Calculated properties

crystal  space group  system  method  remark  result
tetragonal AgZn$_{2}$BO$_{4}$  I$\bar{4}$2m  -  r2SCAN meta-GGA  -  bulk modulus K 165 GPa
tetragonal V$_{3}$Te$_{2}$  I4/mmm  -  r2SCAN meta-GGA  -  theoretical density 6.46 g/cm^3; formation energy with respect to competing phases 248 meV atom⁻¹; cohesion energy 3.97 eV per atom; Fermi-level density of states 0.52 per eV per atom
tetragonal Li$_{2}$BaTe$_{2}$  I4/mmm  -  HSE06 hybrid DFT  -  calculated E$_{gap}$ 2.08 eV
monoclinic KAsO$_{2}$ (potassium metaarsenite)  Cc  -  AFQMC on cohesion (with the RPA's size correction)  -  AFQMC atomization energy per atom 4.03 eV per atom; correlation fraction of the cohesive energy (E$_{coh}$^corr/E$_{coh}$) 49.7 %
orthorhombic ZrP$_{2}$ (zirconium diphosphide)  Pnma  (111) facet  r2SCAN meta-GGA  -  surface energy per unit area 1.20 J m⁻²
SrCeH5  Cc  -  r2SCAN meta-GGA  the magnetic order is undecided  largest atom-resolved magnetic moment 0.91 μB; volume magnetization μ$_{0M}$ 0.13 T
monoclinic FeRh$_{6}$B$_{3}$  Cm  -  r2SCAN meta-GGA  -  cell volume per atom 11.4 Å^3/atom
tetragonal SrB$_{2}$Se$_{4}$  I422  -  HSE06+D3  -  cell volume per atom 21.4 Å^3/atom